Calculated properties

lonsdaleite (carbon) in P6<sub>3</sub>/mmc, (0001) surface plane, H-passivated thin film, t = 10.4 Å; DFT-PBEsol; calculated smallest direct gap: 2.468 eV; vs experiment: bulk C (diamond, Fd-3m): smallest direct gap = 7.4 eV (single crystal, 300 K, type IIa, optical)